Simulation summary

r2SCAN gives heazlewoodite (Ni₃S₂) a V_zz at the Ni nucleus of -2.19 ×10²¹ V/m², a η_Q(Ni) of 0.87, a Ni NQCC (absolute value) of 8.57 MHz, a highest-frequency Ni NQR line of 4.79 MHz, a V_zz at the S nucleus of 0.99 ×10²¹ V/m² and a η_Q(S) of 0.00.

r²SCAN+rVV10 gives GaK₂Cl₄F in P4/mmm, No. 123 a V_zz at the K nucleus of 0.178 ×10²¹ V/m², a η_Q(K) of 0.37, a K NQCC (absolute value) of 0.259 MHz, a highest-frequency K NQR line of 0.133 MHz, a V_zz at the Ga nucleus of 4.31 ×10²¹ V/m² and a η_Q(Ga) of 0.00.

r2SCAN predicts that PaLiCS in R3̄m, No. 166 has a V_zz at the Li nucleus of 0.028 ×10²¹ V/m², a η_Q(Li) of 0.00, a Li NQCC (absolute value) of 0.027 MHz, a highest-frequency Li NQR line of 0.014 MHz, a V_zz at the C nucleus of 0.00 ×10²¹ V/m² and a V_zz at the S nucleus of 0.85 ×10²¹ V/m².

r²SCAN+rVV10 predicts that Cu2Br13 in P-1 has a V_zz at the Cu nucleus of -5.76 ×10²¹ V/m², a η_Q(Cu) of 0.04, a Cu NQCC (absolute value) of 30.6 MHz and a highest-frequency Cu NQR line of 15.3 MHz.

r2SCAN predicts that Cu₂BaLi₂P₂ in R3̄m, No. 166 has a V_zz at the Li nucleus of -0.01 ×10²¹ V/m², a V_zz at the Ba nucleus of -10.6 ×10²¹ V/m², a η_Q(Ba) of 0.00, a Ba NQCC (absolute value) of 60.8 MHz, a highest-frequency Ba NQR line of 30.4 MHz and a V_zz at the Cu nucleus of 9.61 ×10²¹ V/m².

r²SCAN+rVV10 predicts that Ca₂TeI₂ in R3̄m, No. 166 has a V_zz at the Ca nucleus of 0.082 ×10²¹ V/m², a η_Q(Ca) of 0.00, a Ca NQCC (absolute value) of 0.080 MHz, a highest-frequency Ca NQR line of 0.017 MHz, a V_zz at the Te nucleus of -0.42 ×10²¹ V/m² and a η_Q(Te) of 0.00.

r2SCAN gives NiCu2Al3 in Cmmm a V_zz at the Ni nucleus of 0.90 ×10²¹ V/m², a η_Q(Ni) of 0.49, a Ni NQCC (absolute value) of 3.51 MHz, a highest-frequency Ni NQR line of 1.82 MHz, a V_zz at the Cu nucleus of -1.41 ×10²¹ V/m² and a η_Q(Cu) of 0.68.

r2SCAN gives Cu₂Pd₉Co in P4/mmm, No. 123 a V_zz at the Co nucleus of -2.88 ×10²¹ V/m², a η_Q(Co) of 0.00, a Co NQCC (absolute value) of 29.2 MHz, a highest-frequency Co NQR line of 6.26 MHz and a V_zz at the Cu nucleus of -0.01 ×10²¹ V/m².

r2SCAN gives Al₁₀Ni₂Ca in Cmcm, No. 63 a V_zz at the Ca nucleus of -0.49 ×10²¹ V/m², a η_Q(Ca) of 0.69, a Ca NQCC (absolute value) of 0.484 MHz, a highest-frequency Ca NQR line of 0.099 MHz, a V_zz at the Ni nucleus of 0.86 ×10²¹ V/m² and a η_Q(Ni) of 0.94.

r²SCAN+rVV10 predicts that Ba2Pt4SnBi3 in P-4m2 has a V_zz at the Ba nucleus of 1.20 ×10²¹ V/m², a η_Q(Ba) of 0.74, a Ba NQCC (absolute value) of 6.85 MHz, a highest-frequency Ba NQR line of 3.72 MHz, a V_zz at the Sn nucleus of -11.1 ×10²¹ V/m² and a η_Q(Sn) of 0.00.

r²SCAN+U gives Cd2PuO5 in Cmcm a V_zz at the Cd nucleus of 5.35 ×10²¹ V/m² and a η_Q(Cd) of 0.01.

r²SCAN+U gives FeLi₂GeO₄ in Pmn2₁, No. 31 a V_zz at the Li nucleus of 0.035 ×10²¹ V/m², a η_Q(Li) of 0.68, a Li NQCC (absolute value) of 0.034 MHz, a highest-frequency Li NQR line of 0.018 MHz, a V_zz at the Fe nucleus of 13.8 ×10²¹ V/m² and a η_Q(Fe) of 0.91.

r2SCAN predicts that ZnK₂RbH₅ in I4/mcm, No. 140 has a V_zz at the Rb nucleus of -3.43 ×10²¹ V/m², a η_Q(Rb) of 0.00, a Rb NQCC (absolute value) of 11.1 MHz, a highest-frequency Rb NQR line of 5.53 MHz, a V_zz at the K nucleus of -1.53 ×10²¹ V/m² and a η_Q(K) of 0.18.

r²SCAN+rVV10 gives KAg2SbS4 in I-42m a V_zz at the Sb nucleus of 1.41 ×10²¹ V/m², a η_Q(Sb) of 0.00, a Sb NQCC (absolute value) of 18.5 MHz, a highest-frequency Sb NQR line of 5.55 MHz, a V_zz at the S nucleus of 17.6 ×10²¹ V/m² and a η_Q(S) of 0.58.

r2SCAN gives PdAg₂F₄ in I4/mmm, No. 139 a V_zz at the Ag nucleus of 0.97 ×10²¹ V/m², a η_Q(Ag) of 0.00, a V_zz at the F nucleus of 11.1 ×10²¹ V/m² and a η_Q(F) of 0.36.

r²SCAN+rVV10 gives C₁₉H₁₄Au₂Cl₂NP in P1̄, No. 2 a V_zz at the N nucleus of -1.70 ×10²¹ V/m², a η_Q(N) of 0.87, a N NQCC (absolute value) of 0.842 MHz, a highest-frequency N NQR line of 0.815 MHz, a V_zz at the P nucleus of -5.66 ×10²¹ V/m² and a η_Q(P) of 0.33.

r²SCAN+rVV10 predicts that ordered Mg₀.₅Zn₀.₅Se in P4̄m2, No. 115 has a V_zz at the Mg nucleus of -0.34 ×10²¹ V/m², a η_Q(Mg) of 0.00, a Mg NQCC (absolute value) of 1.62 MHz, a highest-frequency Mg NQR line of 0.486 MHz, a V_zz at the Zn nucleus of 0.72 ×10²¹ V/m² and a η_Q(Zn) of 0.00.

r²SCAN+rVV10 predicts that Ba₃OTe₂ in Pnma, No. 62 has a V_zz at the O nucleus of 0.94 ×10²¹ V/m², a η_Q(O) of 0.62, an O NQCC (absolute value) of 0.585 MHz and a highest-frequency O NQR line of 0.165 MHz.

r2SCAN predicts that AlSiO₄H phase Egg has a V_zz at the Al nucleus of 0.95 ×10²¹ V/m², a η_Q(Al) of 0.28, an Al NQCC (absolute value) of 3.38 MHz, a highest-frequency Al NQR line of 0.999 MHz, a V_zz at the H nucleus of 2.50 ×10²¹ V/m² and a η_Q(H) of 0.07.

r²SCAN+rVV10 gives C10H12ClNO3 in P21 a V_zz at the N nucleus of -8.36 ×10²¹ V/m², a η_Q(N) of 0.10, a N NQCC (absolute value) of 4.13 MHz, a highest-frequency N NQR line of 3.20 MHz, a V_zz at the Cl nucleus of 34.4 ×10²¹ V/m² and a η_Q(Cl) of 0.19.

r2SCAN predicts that Zn₂SrF₇ in Cmmm, No. 65 has a V_zz at the Zn nucleus of 0.68 ×10²¹ V/m², a η_Q(Zn) of 0.33, a Zn NQCC (absolute value) of 2.01 MHz and a highest-frequency Zn NQR line of 0.589 MHz.

r2SCAN gives AlGa₂Ag₄ in P1̄, No. 2 a V_zz at the Ga nucleus of 3.78 ×10²¹ V/m², a η_Q(Ga) of 0.46, a Ga NQCC (absolute value) of 15.6 MHz, a highest-frequency Ga NQR line of 8.09 MHz, a V_zz at the Al nucleus of -1.15 ×10²¹ V/m² and a η_Q(Al) of 0.84.

r²SCAN+rVV10 predicts that ThCu₂Rb₂Te₄ in C2/m, No. 12 has a V_zz at the Rb nucleus of -2.08 ×10²¹ V/m², a η_Q(Rb) of 0.03, a Rb NQCC (absolute value) of 6.72 MHz, a highest-frequency Rb NQR line of 3.36 MHz, a V_zz at the Cu nucleus of 1.65 ×10²¹ V/m² and a η_Q(Cu) of 0.60.

r2SCAN predicts that CoZn4 in I4/m has a V_zz at the Co nucleus of 3.89 ×10²¹ V/m², a η_Q(Co) of 0.00, a Co NQCC (absolute value) of 39.5 MHz, a highest-frequency Co NQR line of 8.47 MHz, a V_zz at the Zn nucleus of -3.55 ×10²¹ V/m² and a η_Q(Zn) of 0.87.